DFT results

monoclinic InGaZnO$_4$ in P2/m, No. 10, lithium at the zinc position next to tungsten at the indium position, Ga and Zn ordered in rows, charge +1, spin 1/2, on the In site with 6 O at a mean 2.19 Å, about C1 symmetry, nucleus: In with 6 O at 2.13 to 2.29 Å, 3.34 Å from the atom with the most spin | DD-PBE0 on HSE06 geometries (remark: sensitive to the k-mesh; the isotropic part lacks core polarization) | indium-115 isotropic HFC constant 401 MHz | anisotropic ¹¹⁵In hyperfine interaction constant b (A∥ = a + 2b) 5.93 MHz